DFT results

Formula; Symmetry; System; Theory; Remark; Result; experiment
InTiF4; Pnna; -; r2SCAN+U; -; average volume per atom 15.7 A^3/atom; -
Ba₅CAs₂; I4₁/a, #88; -; r²SCAN; the magnetic order is undecided; magnetic moment per atom 0.25 μB per atom; -
BiGeSe₄; P1̄, #2; -; r2SCAN+rVV10; -; formation enthalpy -0.30 eV/atom; -
CuAl2-type FeGe₂; -; (101) slab; GGA-PBEsol; -; surface energy σ 1.30 J m-2; -
Ti₃MgO₄; P3̄1m, #162; -; r2SCAN+U; -; formation enthalpy -2.68 eV/atom; -
NiTl₂GeO₅; P1, #1; -; r2SCAN+U; the magnetic order is undecided; magnetic moment per atom 0.06 μB per atom; -
CoSr₂O₄; P2₁/c, #14; -; HSE06; -; calculated Eg 3.03 eV; -
Zr9CoPd9Pb8Bi; Imm2; -; GGA-PBEsol; -; "highest magnetic moment on any atom 1.04 Bohr magnetons; volume magnetization μ0M 0.00 T; magnitude of the spin polarisation of the Fermi-level density of states 0.00 %; min(E_non-FM) − EFM -5 meV per magnetic atom"; -
NbCrO₅; P2₁/m, #11; -; r2SCAN+U+rVV10; -; average volume per atom 13.1 A^3/atom; -
In₂BiYO₆; P3, #143; -; r2SCAN+rVV10; -; magnetic moment per atom 0.00 μB per atom; -
MnMo₃; P4/mmm, #123; -; r²SCAN; -; average volume per atom 15.0 A^3/atom; -
Nb2FeCo; P2/c; -; r²SCAN; -; formation enthalpy -0.08 eV/atom; -
Sn₅GaSr; R3m, #160; -; r²SCAN; -; "crystal density 5.51 g/cm³; energy relative to competing phases 35 meV/atom; D(EF) 0.11 per eV per atom"; -
AuRh₅C₄; P3̄, #147; -; r²SCAN; -; "crystal density 9.88 g/cm³; energy relative to competing phases 85 meV/atom; cohesive energy per atom 6.02 eV/atom; D(EF) 0.77 per eV per atom"; -
SbBSeS3; P21/c; -; r2SCAN+rVV10; -; "crystal density 3.57 g/cm³; energy relative to competing phases 38 meV/atom; cohesive energy per atom 3.82 eV/atom"; -
Cu₃SiO₅; Pc, #7; -; r²SCAN; -; magnetic moment per atom 0.00 μB per atom; -
MnNi2; Immm; -; r²SCAN; -; "crystal density 8.38 g/cm³; energy relative to competing phases 105 meV/atom; cohesive energy per atom 4.31 eV/atom; D(EF) 0.90 per eV per atom"; -
Rh₉Mn₉C₂; P4₂/m, #84; -; r²SCAN; -; magnetic moment per atom 2.00 μB per atom; -
Mn₂GeC; P6₃/mmc, #194; (101̄0) slab; r²SCAN; -; work function 4.27 eV; -
Ir₆MnW₅; Pmm2, #25; -; r²SCAN; -; bulk modulus 323 GPa; -
VSrO₃; P6₃/mmc, #194; -; r²SCAN; -; "crystal density 5.19 g/cm³; energy relative to competing phases 56 meV/atom; cohesive energy per atom 5.98 eV/atom; D(EF) 0.24 per eV per atom"; -
TaFe2; P63/mmc; -; r²SCAN; -; formation enthalpy -0.08 eV/atom; formation enthalpy = -13.8 kcal/mol, or -0.199 eV/atom (298 K)
fluorite-type LaH₂; Fm3̄m, #225; temperature: 1000; Boltzmann equation in PET-MAD, on a structure that the potential relaxed and DFT didn't; -; mean relative phonon linewidth at 1000 K (BTE, machine-learning potential) 26.40 %; -
Fe₅GeSi₄; P2₁2₁2₁, #19; -; r²SCAN; -; "crystal density 6.81 g/cm³; energy relative to competing phases 57 meV/atom; cohesive energy per atom 4.77 eV/atom; D(EF) 0.33 per eV per atom"; -